First-principles data

Crystal; Symmetry; System; Functional; Remark; Result
a free-standing (111) film of 5 cation layers cut from polar orthorhombic (Pca21) HfO2; -; polar axis c, in-plane lattice relaxed, with areas as cut, bare; one-shot HSE06 on r2SCAN+rVV10 orbitals and geometries; "this method missed its lab check; the k-mesh can miss a band edge"; "bulk-referenced ionization potential of the positively polarized surface 6.93 eV; ionisation energy I from bulk E_v at the surface with negative bound charge 9.33 eV"
amorphous In-Ga-Zn oxide (In:Ga:Zn = 2:3:1); -; "Ga atom (bonded to 4 O; 3.60 Å from the defect) at interstitial H (charge +1; as a hydroxyl; nearest metals Ga at 2.4 Å, In at 2.4 Å, Zn at 2.5 Å, Ga at 2.6 Å and Ga at 2.9 Å)"; HSE06 on r2SCAN geometries; "such values missed their lab check; a learned potential made the glass"; ⁷¹Ga QCC (C_Q) -10.4 MHz
clean c-TaN(100) with a distorted structure; -; "surface Ta atom (bonded to 5 N, and to O of the adsorbate; 0.6 Å below the adsorbate-free surface's top heavy atom) beside intact adsorbed H2O2, 0.65 nm⁻² coverage"; r2SCAN+rVV10; "the thin slab distorts; the surface is metastable, as it has a lower form; at best metastable, as a reacted form is lower"; "Ta-N bond length (min) 2.20 Å; longest Ta-N bond distance 2.31 Å; distance from surface Ta to the bonded O atom of the adsorbate 2.26 Å"
vacant O site near the boundary between non-crystalline SiO2 and non-crystalline InGaZnO4; -; 2.2 Å into the amorphous InGaZnO4 from interface 2, total charge 0, reaction: the O vacancy + H2 → 2 H on its cations; HISS + transition-state theory with a kT/h prefactor; "one path at one site in one model; not checked against measurements"; "lg(k_f/s⁻¹), ZPE-corrected, at 125 °C 2.6; lg(k_f/s⁻¹), ZPE-corrected, at 400 °C 7.1"
methylated a-SiO2 representing SiOCH, with surface densities of 2.8 nm⁻² for Si-CH3 and 1.4 nm⁻² for OH; -; reaction O-H* + Hf(OiPr)4 → O-Hf(OiPr)3* + iPrOH (Hf(OiPr)4 = tetraisopropoxohafnium), 1.45 nm² supercell, gas pressure 10 Pa; transition-state theory on optB88-vdW//r2SCAN+rVV10; "r2SCAN+rVV10 missed its lab check on sticking probabilities; one patch of a glass that a learned potential made; the slab may have a lower form"; "Arrhenius activation energy of the reaction from the adsorbed state at 250 °C 0.02 eV; base-10 logarithm of the unimolecular rate constant from the adsorbed state in s⁻¹ at 250 °C 12.9; log10 of the back-reaction rate constant in s⁻¹ at 250 °C 7.7; log10 of the probability of reaction per gas-surface collision at 250 °C 0.0"
CuAu-ordered GaAlAs2; P-4m2; Bi on Ga's site, an ordered alloy, with the pure elements as reservoirs; HSE06 hybrid DFT; not checked against measurements; "midgap formation energy 2.51 eV; ground-state defect charge for E_F − E_V = E_g/2 0.00 e; formation energy at the VBM for charge state +2 1.26 eV; formation energy at the VBM for charge state +1 1.65 eV; formation energy at the VBM for charge state 0 2.51 eV"
amorphous InGaZnO4 with a low mass density of 4.75 g cm⁻³; -; Ga atom (bonded to 4 O at 1.81 to 1.89 Å) (the lower in coupling of 2 such), quenched structure 7, no defects; LAK on r2SCAN geometries; "such values missed their lab check; a learned potential made the glass"; ⁷¹Ga QCC (C_Q) -17.0 MHz
an isolated pair of neutral Na and Co atoms; -; lowest electronic state found, classical scattering by the repulsive part of the potential, by centre-of-mass energy; scalar-relativistic PBE0; not checked against measurements; "diffusion cross section at 100 eV 2.68 Å²; diffusion cross section at 300 eV 1.52 Å²; diffusion cross section at 1000 eV 0.713 Å²; diffusion cross section at 3000 eV 0.331 Å²"
ScSi (scandium monosilicide); Cmcm; exchange of a host Sc atom with a neighboring Sc vacancy, hop length 3.49 Å, hop vector (-0.5, -0.22, -0.5) in units of the lattice vectors a, b, c; r2SCAN meta-GGA; not checked against measurements; migration barrier 2.24 eV
GaN (gallium(III) nitride); -; iridium-for-gallium substitution (IrGa); r2SCAN meta-GGA; -; "QTAIM charge of the Ir atom with the defect in the +2 charge state 1.32 e; QTAIM charge of the Ir atom with the defect in the +1 charge state 1.11 e; QTAIM charge of the Ir atom with the defect in the 0 charge state 0.87 e; QTAIM charge of the Ir atom with the defect in the -1 charge state 0.59 e"
amorphous In-Ga-Zn oxide (In:Ga:Zn = 3:1:2); -; "Zn atom (bonded to 6 O; 3.42 Å from the defect) at interstitial H (charge +1; as a hydroxyl; nearest metals Zn at 2.5 Å, In at 2.7 Å, Ga at 2.8 Å, Ga at 3.0 Å and In at 3.1 Å)"; r2SCAN meta-GGA; "such values missed their lab check; a learned potential made the glass; the structure isn't a minimum in HSE06"; "zinc-67 quadrupolar coupling C_Q 15.6 MHz; η_Q 0.53"
a Si vacancy near the interface of Si4O5N2 on Si(001); -; 0.6 Å into the Si from interface 2, at a site bonded to 2 O + 2 Si, Fermi level at the VBM of Si, against Si; HSE06 hybrid DFT; "one site in one model; includes a wider rearrangement of the stack; the carrier is trapped on other atoms nearby; a charge may be bound only by the small cell; not checked against measurements"; formation energy (q = +1) 3.53 eV
bare Mo(110); -; "C atom (in C4H10AlO; bonded to 3 H and C; 2.8 Å above the adsorbate-free surface's top heavy atom) of reacted AlMe2(OiPr) (split into C4H10AlO (on Mo) and CH3 (on Mo)), coverage 0.89 per nm²"; r2SCAN+rVV10; other products may be lower; "C-H bond length (min) 1.09 Å; longest C-H bond distance 1.11 Å; C–C bond length 1.51 Å"
Ru(0001), with a full layer of H in fcc hollows; -; reaction MoO2Cl2 → MoOCl2* + O*, 1.01 nm² cell, gas at 10 Pa; transition-state theory on optB88-vdW//r2SCAN+rVV10; "r2SCAN+rVV10 missed its lab check on sticking probabilities; another reaction may be faster"; base-10 logarithm of the unimolecular rate constant from the adsorbed state in s⁻¹ at 250 °C 0.8
single Ta atom on S-deficient freestanding monolayer GaS, one S atom removed from the top surface; -; deposited from above, final relaxed position; r2SCAN+rVV10; -; "q_Bader(Ta) 0.95 e; Hirshfeld atomic spin moment, Ta 0.88 μB; total magnetic moment 1 μB; shortest Ta–Ga distance d_min 2.52 Å; shortest Ta–S distance d_min 2.54 Å"
amorphous Si2N2O; -; reaction Si-N + H2O → Si-OH + H-N of one molecule with one Si-N bond, mean over 3 typical bonds; r2SCAN+rVV10; "this method missed its lab check on reaction energies; a learned potential made the glass; at some sites the attacked bond doesn't fully break"; reaction energy relative to the gas-phase molecule and the pristine glass (negative = exothermic) 0.81 eV